First-principles data

the splitting of surface-bound SiH$_{2}$I$_{2}$ into surface-bound SiHI$_{2}$ and H on the Co/Si-terminated (100) face of CoSi already carrying 20.5 adsorbed cobalt atoms per square nanometer (1.17 nm² cell) was studied in rev-vdW-DF2 (remark: this method missed its lab check on clean surfaces' barriers; the saddle is mainly another motion than the bond's breaking; further bonds break past the saddle), where its transition-state energy relative to the gas-phase reactant equals -1.40 eV. the reaction Ru(CO)4* → Ru(CO)3* + CO* on Ru/Si-terminated CsCl-type RuSi(110) precovered with 5.1 Cl per nm² (0.97 nm² cell) was studied in RPBE//rev-vdW-DF2 (remark: the barrier may be too high, as the path starts above the reactants' lowest state; the saddle has no imaginary mode on a rigid slab; the layer rearranges into a higher form than its reference, and a lower one may exist), where its transition-state energy relative to the gas-phase reactant equals -0.35 eV. Within rev-vdW-DF2, the reaction N2H4* → 2 NH2* on Rh(111) precovered with 1.3 hfac per nm² (1.57 nm² cell, hfac: hexafluoroacetylacetonate) (remark: this method missed its lab check on clean surfaces' barriers; any barrier to entering the layer is left out) is found to have a transition-state energy relative to the gas-phase reactant of -1.54 eV. the reaction CH3CH(CH3)OH* → CH3CH(CH3)O* + H* on Mo(110) precovered with 2.9 (CH3)3CN per nm² (1.75 nm² cell) was studied in optB88-vdW//rev-vdW-DF2 (remark: the same calculation in rev-vdW-DF2 missed its lab check on clean surfaces' barriers; any barrier to entering the layer is left out), where its transition-state energy relative to the gas-phase reactant equals -0.36 eV.